DFT results

Formula & Symmetry & System & Method & Lowest Γ-point phonon frequency excluding acoustic modes (imaginary reported as negative) [cm-1] & Mean electronic dielectric constant ε$_{∞}$ \\
\hline
luzonite Ga3AlAs4 & P-43m & at 6 GPa & r2SCAN meta-GGA & 72.80 & 9.969 \\